Calculated properties

We ran LDA on Ga3AlSb4 (Pm) (remark: doubtful: it includes the strain energy of another functional's geometry) and found that its enthalpy of formation is -0.12 eV/atom.
When Y2CuAl (Fm-3m) is calculated with GGA-PBEsol, the enthalpy of formation is -0.29 eV/atom.
When GaPSiTe (P3m1) is calculated with rev-vdW-DF2, the enthalpy of formation is -0.09 eV/atom.
We ran HSE on In5AlP4Sb2 (P3m1) (remark: doubtful: it includes the strain energy of another functional's geometry) and found that its enthalpy of formation is -0.27 eV/atom.
We ran HSE on Ba3Mg2Zn (P4/mmm) and found that its enthalpy of formation is -0.09 eV/atom.
When Y2HfN3 (P-3m1) is calculated with r²SCAN, the enthalpy of formation is -1.98 eV/atom.
When AgSn3 (P4/mmm) is calculated with GGA-PBEsol, the enthalpy of formation is 0.01 eV/atom.
We ran r²SCAN on CsC2N2Br (R-3m) and found that its enthalpy of formation is 0.00 eV/atom.
We ran LDA on Cs2ScAlTe4 (C2) and found that its enthalpy of formation is -1.00 eV/atom.
We ran GGA-PBEsol on Ba2LaVO6 (Fm-3m) and found that its enthalpy of formation is -2.95 eV/atom.
We ran r²SCAN on HfSi4C5 (P3m1) and found that its enthalpy of formation is -0.23 eV/atom.
We ran GGA-PBEsol on Ge2Sn (P4/nmm) and found that its enthalpy of formation is 0.19 eV/atom.
When K2CuI (Cmcm) is calculated with GGA-PBEsol, the enthalpy of formation is -0.56 eV/atom.
When ordered In0.4Sc0.6N (C2/m) is calculated with r²SCAN, the enthalpy of formation is -1.26 eV/atom.
When CuIn2 (Fm-3m) is calculated with LAK, the enthalpy of formation is -0.06 eV/atom.
When MnPt5 (Cmmm) is calculated with GGA-PBEsol, the enthalpy of formation is -0.21 eV/atom.